Task: estimate the PBEsol+DMFT result for monoclinic Hf2CoNi6(001) (C2/m, #12) (11.9 Å film).
Answer: long-time d-shell moment in the paramagnet (maximum over sites) 0.463 μB, largest unscreened (instantaneous) d-shell local moment 1.480 μB and QP mass enhancement 1.608

Q: What does PBEsol+DMFT give for Mg6RhAg2 (P-3m1)?
A: The long-time d-shell moment in the paramagnet (maximum over sites) is 0.038 μB and the largest unscreened (instantaneous) d-shell local moment is 0.893 μB.